formula & symmetry & system & functional & lowest ω$_{opt}$(Γ) (< 0 if imaginary) [cm^-1] \\
\hline
half-Heusler magnesium silver antimonide & - & biaxially strained by -1.2% in the (001) plane & MACE-MPA-0 (machine-learned potential) & 105.5 \\
InPt$_{5}$As & #123 & - & PBE & 63.33 \\
Al$_{3}$Co & #221 & +2.4% [111] uniaxial strain & EAM (force field) & -60.15 \\
Al$_{6}$NbTa & #65 & biaxially strained by -1.5% in the (010) plane & PBEsol & 148.5 \\
TiHf$_{5}$N$_{6}$ & #12 & - & MACE-MPA-0 (machine-learned potential) & 90.65 \\
CaRuO3 & I4/mcm & - & MACE-MPA-0 (machine-learned potential) & -152.5 \\
AlInPSb & #25 & - & PBEsol & 62.46 \\
MoAg & Cmmm & - & PET-OMAD-S (machine-learned potential) & 57.68 \\
pyrochlore Lu2Zr2O7 & Fd-3m & - & r²SCAN+D3(BJ) & 26.76 \\
SnSi5 & Imm2 & - & MACE-MPA-0 (machine-learned potential) & 105.9 \\
WNbTe₄ & - & 2D sheet, +3% in-plane biaxial strain & PET-OMAD-S (machine-learned potential) & 66.32 \\
InZn$_{2}$AgSe$_{4}$ & #8 & - & MACE-MPA-0 (machine-learned potential) & 28.92 \\